At the DFT-r2SCAN level, CsRb2Ga3F12 (R-3m, No. 166) shows a calculated E_gap of 6.24 eV. According to DFT-HSE06, Cr4OF11 (P1, No. 1) has a calculated E_gap of 2.62 eV. At the DFT-HSE06 level, SbP2O7 (P21/c) shows a calculated E_gap of 4.22 eV. According to DFT-r2SCAN, SrNi2S3 (P41212, No. 92) has a calculated E_gap of 0.64 eV. According to r2SCAN+U, TlAgNpBr6 (P-31c, No. 163) has a calculated E_gap of 1.19 eV. According to DFT-HSE06, CoGa2IO8 (Cmmm, No. 65) has a calculated E_gap of 2.23 eV. At the r2SCAN+U level, Ca2NiWO6 (C2/m, No. 12) shows a calculated E_gap of 3.41 eV. According to DFT-HSE06, Na5GaGe2 (P21/m, No. 11) has a calculated E_gap of 0.39 eV. At the DFT-HSE06 level, Li2SnN2 (P-3m1, No. 164) shows a calculated E_gap of 3.18 eV. At the GW (G0W0 from r2SCAN) level, ZnGa2O4 (Imma, No. 74) shows a calculated E_gap of 3.95 eV. According to DFT-r2SCAN, RbNa2GaO3 (Cmcm) has a calculated E_gap of 3.36 eV. At the DFT-HSE06 level, K2Cu2PuTe4 (C2/m, No. 12) shows a calculated E_gap of 0.00 eV. According to DFT-HSE06, Cr2Ti3Sn(PO4)6 (P1, No. 1) has a calculated E_gap of 1.56 eV. At the DFT-HSE06 level, ordered RbNaTe0.5Se0.5 (P4mm, No. 99) shows a calculated E_gap of 2.78 eV. According to DFT-HSE06, BiMg2ZrO6 (R3, No. 146) has a calculated E_gap of 1.01 eV. At the DFT-r2SCAN level, CaCu2Al (R-3m, No. 166) shows a calculated E_gap of 0.00 eV. At the DFT-HSE06 level, Ga2HfBr4Cl2 (C2/m, No. 12) shows a calculated E_gap of 3.54 eV. According to r2SCAN+rVV10, YBiBr6 (C2, No. 5) has a calculated E_gap of 3.91 eV. At the DFT-HSE06 level, CrH2P3O10·2H2O (P2/c) shows a calculated E_gap of 5.40 eV. According to DFT-r2SCAN, RbSn2(AsO4)3 (R-3c, No. 167) has a calculated E_gap of 3.05 eV. According to r2SCAN+rVV10, Rb2ThCl4F2 (C2/m, No. 12) has a calculated E_gap of 5.50 eV. At the DFT-HSE06 level, LiSrSeBr (R-3m) shows a calculated E_gap of 4.32 eV. At the GW (G0W0 from r2SCAN) level, MgIn2SnAs4 (I-42m, No. 121) shows a calculated E_gap of 1.01 eV. At the DFT-HSE06 level, C17H13BrClNO (P-1, No. 2) shows a calculated E_gap of 3.53 eV. At the DFT-r2SCAN level, HfRu6P4 (P-6m2) shows a calculated E_gap of 0.00 eV. At the r2SCAN+U level, MnSc2SnO6 (R3) shows a calculated E_gap of 2.72 eV. According to DFT-r2SCAN, CaCu2Ga3 (P6/mmm) has a calculated E_gap of 0.00 eV. At the GW (G0W0 from r2SCAN) level, CaZrO3 (Cmcm) shows a calculated E_gap of 5.88 eV. At the DFT-r2SCAN level, ordered W0.25Mo0.75 (P2/m, No. 10) shows a calculated E_gap of 0.00 eV. According to DFT-HSE06, Na8Si7O18 (R-3m, No. 166) has a calculated E_gap of 6.50 eV. At the DFT-HSE06 level, K2SeO4 (Fddd, No. 70) shows a calculated E_gap of 5.85 eV. At the DFT-HSE06 level, KBaAmWO6 (F-43m, No. 216) shows a calculated E_gap of 2.15 eV.